Computed values

When BL TiVS4 is calculated with r2SCAN+rVV10 (remark: this method failed a lab check: work of separation), the work of adhesion (W_ad) is 0.346 J/m².
We ran r2SCAN+rVV10 on C2/m TiO(20-1) on Pm-3m RuAl(100) and found that its ideal work of separation (W_sep) is 6.03 J/m², its closest atomic contact across the interface is 2.08 Å and its work function of TiO minus that of RuAl is -1.58 eV.
When the orthorhombic GeS(100)/tetragonal BaSe3(100) interface is calculated with r2SCAN+rVV10, the ideal work of separation (W_sep) is 0.352 J/m², the closest atomic contact across the interface is 2.93 Å and the potential step due to the interface dipole is 0.256 eV.
When the interface between Mo(110) and La2SiO5(100) is calculated with r2SCAN+rVV10 with HSE06 band edges, the n-type Schottky barrier height is 2.19 eV.
When the InAs–InAs0.8125P0.1875 heterointerface on a (001) InAs0.75P0.25 substrate is calculated with HSE06 + spin-orbit coupling, the E_c(InAs0.8125P0.1875) - E_c(InAs) is 0.0862 eV, the E_v(InAs) - E_v(InAs0.8125P0.1875) is 0.0929 eV, the calculated bandgap of InAs is 0.308 eV and the calculated bandgap of InAs0.8125P0.1875 is 0.487 eV.
When P21/c XeF4(100) on P42/mnm MgF2(101) is calculated with r2SCAN+rVV10 with HSE06 band edges, the E_v(XeF4) - E_v(MgF2) is 0.616 eV and the E_c(XeF4) - E_c(MgF2) is -4.37 eV.
When the tetragonal Sn(100)/hexagonal NdGa2(10-11) interface, coincidence cell 2 is calculated with r2SCAN+rVV10, the ideal work of separation (W_sep) is 1.39 J/m², the closest atomic contact across the interface is 2.74 Å and the work function of Sn minus that of NdGa2 is 0.237 eV.
When a tetragonal PrOI(001)/cubic GaAs(110) junction, coincidence cell 2 is calculated with r2SCAN+rVV10 with HSE06 band edges (remark: 4f levels left out), the E_v(PrOI) - E_v(GaAs) is -1.69 eV and the E_c(PrOI) - E_c(GaAs) is 1.32 eV.
When the fcc Cu(111)/orthorhombic Ca3SiO(100) interface is calculated with r2SCAN+rVV10, the closest atomic contact across the interface is 2.55 Å and the potential step due to the interface dipole is 2.60 eV.
When a film of a-Hf0.6Ti0.4O2 on GaN is calculated with r2SCAN with hybrid band edges (remark: a learned potential made the glass), the hole injection barrier is 0.921 eV.
When the interface between NiAl(110) and YF3(111) is calculated with r2SCAN+rVV10 (remark: this method failed a lab check: a work of adhesion's change between two substrates), the separation work is 0.590 J/m², the W_ad (capped at 2γ_metal) is 0.589 J/m² and the contact angle is 135 °.
We ran r2SCAN+rVV10 on Im-3m Na(110) on Pna21 MgSiN2(010) (remark: this method failed a lab check: work of separation) and found that its ideal work of separation (W_sep) is 0.697 J/m².
When the Cd0.3125Mg0.6875Te–In0.8125Al0.1875Sb heterointerface on a (110) Cd0.3125Mg0.6875Te substrate is calculated with HSE06 + spin-orbit coupling (remark: this method failed a lab check: barrier for electrons), the E_c(In0.8125Al0.1875Sb) - E_c(Cd0.3125Mg0.6875Te) is -0.780 eV.
When P-3m1 BaMg2Bi2(0001) on F-43m NbFeSb(100), fit 2 is calculated with r2SCAN+rVV10, the ideal work of separation (W_sep) is 1.60 J/m², the closest atomic contact across the interface is 2.58 Å and the potential step due to the interface dipole is -0.262 eV.
We ran r2SCAN+rVV10 on P63/mmc Mg(10-11) on Fm-3m HoN(100) (remark: this method failed a lab check: work of separation) and found that its ideal work of separation (W_sep) is 1.19 J/m².
When the cubic Rb2TeCl6(100)/tetragonal AgTaF6(001) interface is calculated with r2SCAN+rVV10, the ideal work of separation (W_sep) is 0.432 J/m², the closest atomic contact across the interface is 2.40 Å and the potential step due to the interface dipole is -0.461 eV.
When a CdY gate electrode on a-HfO2 is calculated with r²SCAN (remark: a learned potential made the glass; this method failed a lab check: effective work function on HfO₂), the effective work function is 3.35 eV.
We ran r2SCAN+rVV10 with HSE06 band edges on a cubic KMgF3(100)/tetragonal BiOBr(001) junction, coincidence cell 2 and found that its E_v(KMgF3) - E_v(BiOBr) is -1.66 eV and its E_c(KMgF3) - E_c(BiOBr) is 5.35 eV.
We ran r2SCAN+rVV10 on the cubic Co3O4(110)/cubic BaSnO3(110) interface, coincidence cell 2 and found that its ideal work of separation (W_sep) is 2.78 J/m², its closest atomic contact across the interface is 1.89 Å and its potential step due to the interface dipole is 0.426 eV.
We ran r2SCAN+rVV10 on the cubic TaN(100)/trigonal Te(10-10) interface, coincidence cell 2 (remark: this method failed a lab check: work of separation) and found that its ideal work of separation (W_sep) is 1.66 J/m².
We ran r2SCAN+rVV10 with HSE06 band edges on Fm-3m NaCl(100) on Fm-3m KI(100) and found that its E_v(NaCl) - E_v(KI) is -1.74 eV and its E_c(NaCl) - E_c(KI) is 0.235 eV.
When a trigonal Se(10-10)/orthorhombic BiNbO4(110) junction is calculated with r2SCAN+rVV10 with HSE06 band edges, the E_v(Se) - E_v(BiNbO4) is 2.38 eV and the E_c(Se) - E_c(BiNbO4) is -0.188 eV.
When a trigonal Ge2As2Te5(0001)/cubic MgS(100) junction is calculated with r2SCAN+rVV10 with HSE06 band edges, the E_v(Ge2As2Te5) - E_v(MgS) is 1.02 eV and the E_c(Ge2As2Te5) - E_c(MgS) is -2.36 eV.
When a cubic ScPd3(110) contact on cubic ZnAl2O4(110) is calculated with r2SCAN+rVV10 with HSE06 band edges (remark: this method failed a lab check: a barrier's change between two metals on one substrate), the n-type Schottky barrier height is 2.51 eV and the p-type Schottky barrier height is 3.53 eV.
When the Bi/AlP(110) contact is calculated with r²SCAN, the γ_int is 0.926 J/m².
We ran r2SCAN+rVV10 on the trigonal CaZn2As2(10-11)/tetragonal AlInP2(001) [zincblende (100)] interface and found that its ideal work of separation (W_sep) is 0.818 J/m², its closest atomic contact across the interface is 2.32 Å and its potential step due to the interface dipole is -0.383 eV.
When I4/mmm Ba2ZrO4(110) on P-3m1 CaCd2Sb2(01-11), fit 2 is calculated with r2SCAN+rVV10 with HSE06 band edges, the E_v(Ba2ZrO4) - E_v(CaCd2Sb2) is -3.02 eV and the E_c(Ba2ZrO4) - E_c(CaCd2Sb2) is 1.01 eV.
We ran r2SCAN+rVV10 with HSE06 band edges on P-4m2 CdZnTe2(100) [zincblende (110)] on P63/mmc BN(0001) and found that its E_v(CdZnTe2) - E_v(BN) is 1.52 eV and its E_c(CdZnTe2) - E_c(BN) is -2.46 eV.
When a cubic SrF2(110)/cubic BaSnO3(100) junction, coincidence cell 4 is calculated with r2SCAN+rVV10 with HSE06 band edges, the E_v(SrF2) - E_v(BaSnO3) is -2.86 eV and the E_c(SrF2) - E_c(BaSnO3) is 3.63 eV.
When monolayer PdS2 stacked on monolayer In2Se3-up is calculated with r2SCAN+rVV10, the interlayer binding energy is 14.2 meV/Å², the interface spacing is 3.26 Å and the interface dipole barrier is -0.102 eV.
We ran r2SCAN+rVV10 on the cubic LaZn(100)/B1 NaH(100) interface and found that its closest atomic contact across the interface is 1.78 Å and its potential step due to the interface dipole is 2.41 eV.
We ran r2SCAN+rVV10 on the tetragonal TiAl3(001)/rhombohedral YOF(0001) interface and found that its closest atomic contact across the interface is 2.06 Å and its potential step due to the interface dipole is 1.53 eV.